DFT-r2SCAN gives a (001)-oriented rock-salt gallium(II) telluride surface [Fm-3m, cubic] (t$_{film}$ = 11.6 Å) a mean NN distance of 2.792 Å, a slab thickness d between the centres of the outermost atoms of 9.702 Å and a min. internuclear distance of 2.768 Å.

OFR2 gives the (101) surface of V5Se4 [I4/m] (12.3 Å film) (remark: doubtful: the cells may differ in a second way, such as a distortion that only some of them made, so their differences needn't come from the stated change) an E$_{vac}$ − E$_{F}$ of 3.91 eV.

DFT-HSE06 gives a (001)-oriented Hf$_{3}$TiIn surface [Cmcm, orthorhombic] (t$_{film}$ = 6.5 Å) (remark: doubtful: it includes the strain energy of another functional's geometry) a surface energy per unit area of 1.77 J/m2.

DFT-r2SCAN predicts that the point defect As$_\text{Al}^{0}$ (site 4 of 4) in Al$_{8}$PAs$_{7}$ [R3, rhombohedral] (cell size N$_{atoms}$ = 64) has an average outward movement of the atoms coordinating the defect site of 0.056 Å and a maximum atomic displacement in the host lattice of 0.275 Å.

AM05 predicts that Al substituting for Ge (site 5 of 5) in Sn3Ge5Si4 [Cm] (1 in 15) (remark: doubtful: it includes the strain energy of another functional's geometry) has a substitution energy E$_{sub}$ of 0.31 eV.

PET-MAD-S 1.6 (machine-learned potential) predicts that a neutral Ar interstitial in FrRb2Ag3Sb2 [R-3m] (32-atom cell, from the pure elements) has a ΔE$_{f}$ of 1.89 eV.

DFT-r2SCAN predicts that a (111)-oriented Ir$_{3}$Rh surface [Pm-3m, cubic] (t$_{film}$ = 4.4 Å) has a surface energy per unit area of 2.45 J/m2.

mBEEF gives a (100)-oriented InGaWO$_{6}$ surface [P-42$_{1}$m, tetragonal] (t$_{film}$ = 9.4 Å) a valence band maximum below the vacuum level of 7.91 eV.

BLYP predicts that a neutral Zr-on-Sb antisite (5-fold site) in ZrInSb2 [Amm2] (24-atom cell, from the pure elements) (remark: doubtful: it includes the strain energy of another functional's geometry) has a ΔE$_{f}$ of 1.57 eV.

HSE12 predicts that the (001) surface of TlI3 [Pnma] (14.4 Å film) has a calculated band gap of 2.93 eV.

DFT-HSE06 gives a (100)-oriented Al$_{4}$PAs$_{2}$Sb surface [I-42m, tetragonal] (t$_{film}$ = 11.5 Å) a mean NN distance of 2.439 Å, a slab thickness d between the centres of the outermost atoms of 9.508 Å and a min. internuclear distance of 2.379 Å.

DFT-HSE06 predicts that the point defect Al$_\text{Pd}^{0}$ (12-fold site) in PtPd$_{2}$Al [Fmmm, orthorhombic] (cell size N$_{atoms}$ = 32) has a density of states within about 0.4 eV of the Fermi energy of 0.316 states/eV per atom.

DFT-HSE06 predicts that the point defect V$_\text{O}^{0}$ (next to 3 Cr and 2 Mg) in magnesium chromite [Cmcm, orthorhombic] (cell size N$_{atoms}$ = 42) (remark: not the ground state) has an average outward movement of the atoms coordinating the defect site of 0.048 Å and a maximum atomic displacement in the host lattice of 0.198 Å.

DFT-HSE06 gives the (100) surface of CsPbCl2Br [P4/mbm] (7.7 Å film) a mean NN distance of 2.899 Å, a slab thickness d between the centres of the outermost atoms of 6.504 Å and a min. internuclear distance of 2.622 Å.

DFT-r2SCAN predicts that a (100)-oriented CaGa$_{3}$Al surface [I4mm, tetragonal] (t$_{film}$ = 10.8 Å) has a mean NN distance of 2.708 Å, a slab thickness d between the centres of the outermost atoms of 8.972 Å and a min. internuclear distance of 2.484 Å.

DFT-HSE06 gives a nanosheet of MgMn$_{2}$Cl$_{6}$ [C2/m, monoclinic] (layer number N = 1) (remark: not the ground state) an electron affinity χ of 3.05 eV.